spinel HgCr$_{2}$S$_{4}$, 600 K
functional: r2SCAN
lattice thermal conductivity: 2.9 W/m-K
isotopically pure κ$_{ph}$: 2.9 W/m-K
lattice thermal conductivity at a grain size of 100 nm: 2.2 W/m-K
lattice component of thermal diffusivity: 1.4 mm²/s
heat capacity at constant volume (C$_{v}$): 2.06 MJ/(m³ K)
heat-capacity-weighted anharmonic linewidth-to-frequency ratio in percent: 2.4

Cs2PdH4 (P42/mnm), electrons
functional: r2SCAN+SOC
maximum power factor divided by relaxation time at 300 K with a Seebeck coefficient magnitude of at least 100 μV/K: 8.5 ×10¹⁰ W/(m K² s)

perovskite BaHfS$_{3}$, p-type conduction
functional: HSE06+SOC
Seebeck coefficient at 300 K and a carrier concentration of 1e+18 cm⁻³: 508 uV/K
Seebeck coefficient at 300 K and a carrier concentration of 1e+19 cm⁻³: 325 uV/K
Seebeck coefficient at 300 K and a carrier concentration of 1e+20 cm⁻³: 199 uV/K
Seebeck coefficient at 300 K and a carrier concentration of 1e+21 cm⁻³: 100 uV/K

Pd$_{3}$V$_{2}$S$_{8}$ (P$\bar{3}$m1)
functional: HSE06+SOC
Seebeck coefficient at zero doping and 900 K with 1/τ(E) ∝ DOS(E): -583 uV/K

Rb$_{2}$O$_{2}$H$_{2}$SeCl$_{4}$ (Cmc2$_{1}$)
functional: r2SCAN
phonon contribution to the Helmholtz free energy (T = 50 K): 80 meV per atom
phonon contribution to the Helmholtz free energy (T = 100 K): 74 meV per atom
phonon contribution to the Helmholtz free energy (T = 200 K): 52 meV per atom
phonon contribution to the Helmholtz free energy (T = 298 K): 21 meV per atom
phonon contribution to the Helmholtz free energy (T = 600 K): -115 meV per atom
phonon contribution to the Helmholtz free energy (T = 1000 K): -348 meV per atom

ZnAl2SiO6 (C2/c), at 600 K
functional: r2SCAN
frequency below which phonons contribute 50% of κ$_{L}$ in 100 nm grains: 74 cm⁻¹
frequency below which phonons contribute 90% of κ$_{L}$ in 100 nm grains: 446 cm⁻¹

K$_{2}$MnS$_{2}$ (Ibam), 300 K
functional: r2SCAN+rVV10
frequency below which phonons contribute 50% of κ$_{L}$ in 100 nm grains: 54 cm⁻¹
frequency below which phonons contribute 90% of κ$_{L}$ in 100 nm grains: 129 cm⁻¹

HoAgTe$_{2}$ (P$\bar{4}$2$_{1}$m)
functional: r2SCAN and r2SCAN+rVV10
largest component of the Pockels tensor: 1.17 pm/V
(n³r)_max: 35.8 pm/V
largest n³r divided by the dielectric constant along the field: 1.98 pm/V

Pb2Se5 (P1)
functional: r2SCAN+SOC
remark: The undoped crystal's own electrons and holes change the coefficient by 10 μV/K or more up to 10¹⁸ per cm³ at 300 K, up to 10¹⁹ at 600 K and up to 10²⁰ at 900 K, and the second set's often at heavier doping and lower temperature too. Those values, of which some even have their sign reversed, hang on the gap, and on giving electrons and holes the same relaxation time. r2SCAN usually makes a gap too narrow. HSE06 gives these bands a gap of 0.59 eV
Seebeck coefficient at zero doping and 300 K with 1/τ(E) ∝ DOS(E): 3 uV/K
Seebeck coefficient at zero doping and 600 K with 1/τ(E) ∝ DOS(E): -24 uV/K
Seebeck coefficient at zero doping and 900 K with 1/τ(E) ∝ DOS(E): -85 uV/K

CsErS$_{2}$ (R$\bar{3}$m), 600 K
functional: r2SCAN+rVV10
frequency ω at which the normalized cumulative κ$_{L}$ reaches 50%: 48 cm⁻¹
frequency ω at which the normalized cumulative κ$_{L}$ reaches 90%: 109 cm⁻¹

CsHO8P2Zn2 (Cmce), conduction electrons
functional: r2SCAN+SOC
Seebeck coefficient at 600 K and a carrier concentration of 1e+18 cm⁻³: -499 uV/K
Seebeck coefficient at 600 K and a carrier concentration of 1e+19 cm⁻³: -303 uV/K
Seebeck coefficient at 600 K and a carrier concentration of 1e+20 cm⁻³: -128 uV/K

AgMgRhF$_{6}$ (P$\bar{3}$1c), conduction electrons
functional: r2SCAN+SOC
remark: The electrons are so heavy that they may hop rather than move in bands, which the calculation assumes
highest power factor normalised by the relaxation time at 300 K: 14 ×10¹⁰ W/(m K² s)
highest power factor normalised by the relaxation time at 600 K: 17 ×10¹⁰ W/(m K² s)
highest power factor normalised by the relaxation time at 900 K: 15 ×10¹⁰ W/(m K² s)

Ag$_{2}$HgGeSeS$_{3}$ (Cm)
functional: HSE06+SOC
thermopower S (undoped, best-conducting direction, 600 K): -412 uV/K
thermopower S (undoped, best-conducting direction, 900 K): -282 uV/K
Seebeck coefficient S of the undoped material at 600 K along the axis of second-highest conductivity: -802 uV/K
Seebeck coefficient S of the undoped material at 900 K along the axis of second-highest conductivity: -522 uV/K
intrinsic S at T = 600 K along the principal axis with the smallest σ: -694 uV/K
intrinsic S at T = 900 K along the principal axis with the smallest σ: -460 uV/K

BaCaMgP2 (Cmc21)
functional: HSE06+SOC
intrinsic thermopower at 900 K: -233 uV/K

Ba$_{5}$V$_{3}$O$_{12}$Cl (P6$_{3}$/m)
functional: r2SCAN
root-mean-square displacement of barium along the c axis at 298 K: 0.087 Å
root mean square atomic displacement (Ba, ⊥ c, 298 K): 0.100 Å
root-mean-square displacement of vanadium along the c axis at 298 K: 0.082 Å
root mean square atomic displacement (V, ⊥ c, 298 K): 0.083 Å
root-mean-square displacement of oxygen along the c axis at 298 K: 0.113 Å
root mean square atomic displacement (O, ⊥ c, 298 K): 0.122 Å

ZnMnIn4S8 (Cm)
functional: r2SCAN+rVV10 and PBEsol+U
remark: signs depend on the cell's orientation
e11 coefficient: -0.44 C m⁻²
e12 coefficient: -0.12 C m⁻²
e13 coefficient: -0.12 C m⁻²
e15 coefficient: -0.02 C m⁻²
e24 coefficient: -0.04 C m⁻²
e26 coefficient: 0.01 C m⁻²

InGeWO6 (P42nm), at 300 K
functional: r2SCAN+U
frequency ω at which the normalized cumulative κ$_{L}$ reaches 50%: 76 cm⁻¹
frequency ω at which the normalized cumulative κ$_{L}$ reaches 90%: 188 cm⁻¹

Li$_{7}$Ge$_{2}$ (Cmmm), p-type conduction
functional: HSE06+SOC
Seebeck coefficient at 300 K and a carrier concentration of 1e+18 cm⁻³: -3 uV/K
Seebeck coefficient at 300 K and a carrier concentration of 1e+19 cm⁻³: -3 uV/K
Seebeck coefficient at 300 K and a carrier concentration of 1e+20 cm⁻³: -4 uV/K
Seebeck coefficient at 300 K and a carrier concentration of 1e+21 cm⁻³: -6 uV/K

Ge$_{3}$P$_{4}$ (P$\bar{4}$3m), 600 K
functional: r2SCAN
median free path ℓ of the phonons that carry heat: 43 nm
median speed of heat-carrying phonons: 2.6 km/s
median phonon lifetime (heat-carrying modes): 15 ps

SrSnSi3O9 (P-6c2)
functional: r2SCAN
remark: signs depend on the cell's orientation
e22 coefficient: 0.11 C m⁻²

Hf$_{4}$AlAs (I422)
functional: PBEsol+SOC
median phonon energy weighted by contribution to the resistivity at 77 K: 12 meV

RhGe$_{4}$ (P3$_{1}$21)
functional: r2SCAN
electron–phonon mass-enhancement parameter λ: 0.59
share of the total EPC constant due to the three lowest-frequency phonon branches: 18 %
superconducting critical temperature T$_{c}$: 2.2 K
T$_{c}$ (anisotropic): 2.3 K
McMillan superconducting critical temperature: 2.5 K
superconducting transition temperature from the Allen–Dynes formula: 2.5 K
lab value: superconducting temperature 2.5 K (hexagonal)

ZnInGaTe2Se2 (C2)
functional: r2SCAN+rVV10 and r2SCAN
elastic tensor component C$_{11}$: 78.8 GPa
elastic tensor component C$_{12}$: 30.3 GPa
elastic tensor component C$_{13}$: 13.3 GPa
elastic tensor component C$_{22}$: 52.6 GPa
elastic tensor component C$_{23}$: 31.2 GPa
elastic tensor component C$_{33}$: 61.7 GPa

K$_{7}$Ta(SO$_{4}$)$_{6}$ (R$\bar{3}$)
functional: r2SCAN
frequency of the strongest IR mode: 836 cm⁻¹
intensity of the strongest IR band: 6151 km/mol
combined IR intensity of all vibrational modes: 24332 km/mol
maximum polar-mode LO frequency ω$_{LO}$: 1266 cm⁻¹